First-principles data

CaF2 [Fm-3m], (311) surface, 6.5 Å film | r2SCAN+rVV10 | ionization potential 8.34 eV [expt.: CaF2 (Fm-3m): ionisation energy 11.96 eV (printed as work function, counted from valence band top)]
SnCe$_{3}$S$_{8}$ [Pm$\bar{3}$m, No. 221] | r²SCAN | near-Fermi-level density of states (DOS, window half-width ≈ 0.4 eV) 0.654 states/eV per atom
Tl2HgSiTe4 [I-42m], neutral Si vacancy, 32-atom cell, from the pure elements | r2SCAN+rVV10 | formation energy E$_{f}$ 2.21 eV
Ge$_{2}$BiInTe$_{5}$ [P3m1, No. 156], neutral Ge$_{\mathrm{In}}$, 36-atom host supercell, chemical potentials taken from the elemental phases | LDA | formation energy E$_{f}$ 0.36 eV
Pb5HgTe6 [C2/m], (010) surface, 20.3 Å film | PBEsol | ionization potential 4.50 eV
BiIn$_{2}$Sr [Pmmn, No. 59], (100) face, 9.7 Å thick layer | HSE06 (remark: doubtful: it includes the strain energy of another functional's geometry) | E$_{surf}$ 0.39 J/m²
NdTeCl [P4/nmm] | PBEsol | largest single-site spin moment (m$_{max}$) 2.979 μB
Y2RhSi3 [P63/mmc] | OFR2 (remark: doubtful: it includes the strain energy of another functional's geometry) | E$_{form}$ -0.96 eV atom⁻¹
Zr$_{4}$CN$_{3}$ [P4/mmm, No. 123] | r²SCAN | E$_{form}$ -1.75 eV atom⁻¹
ZrWN2 [P-6], Hf substituting for Zr (3-fold site), 16.7% Hf | LDA | near-Fermi-level density of states (DOS, window half-width ≈ 0.4 eV) 0.172 states/eV per atom
Pt$_{3}$Hf$_{5}$ [P6$_{3}$/mcm, No. 193], neutral Hf$_{\mathrm{i}}$, supercell size: 32 atoms | r2SCAN+SOC | near-Fermi-level density of states (DOS, window half-width ≈ 0.4 eV) 0.807 states/eV per atom
Ti3GeO8 [P-4m2], Nb substituting for Ti (site 1 of 2), 1 in 12 | r²SCAN (remark: doubtful: the moment doesn't fit the electron count, so bands are partly filled on this k-mesh) | total magnetization of the cell 0.555 μB | largest single-site spin moment (m$_{max}$) 0.060 μB
La2ZnCrO6 [R-3] | mBEEF | largest single-site spin moment (m$_{max}$) 2.081 μB
K$_{4}$OBr$_{2}$ [I4/mmm, No. 139], neutral Va$_{\mathrm{O}}$, 35-atom host supercell, chemical potentials taken from the elemental phases | PBEsol | formation energy E$_{f}$ 4.37 eV
GaZn$_{4}$Ca$_{5}$ [P4/mmm, No. 123], (101) face, 10.6 Å thick layer | r²SCAN | mean nearest-neighbour (NN) spacing 3.028 Å | z$_{max}$ − z$_{min}$ of the slab's atomic positions 9.950 Å | minimum distance between any two atoms 2.652 Å
Ni$_{2}$MnPt$_{6}$Fe$_{3}$ [C2/m, No. 12] | HSE06 (remark: not the ground state) | E$_{form}$ -0.54 eV atom⁻¹